DFT results

Compound	Theory	Remark	Intramolecular Mo–N bond length of the adsorbed species [Å]	Intramolecular N–H bond length of the adsorbed species [Å]	max. Mo-O bond length (adsorbate) [Å]
MoO2(HBr)(NH2)Br adsorbed on Mo/N-terminated β-Mo2N(001)	rev-vdW-DF2	some starts fell apart, so it may be short-lived	2.17	1.02	1.87